Crystal; Case; Method; Remark; Adsorption energy (negative if bound) [eV]
AlCl3 on α-cristobalite SiO2(101) with 4.9 single silanols per nm²; associative (non-dissociative) adsorption at 0.61 nm⁻²; r2SCAN+rVV10; "this method missed its lab check; counts from the monomer, though the vapour can be largely dimers"; -1.72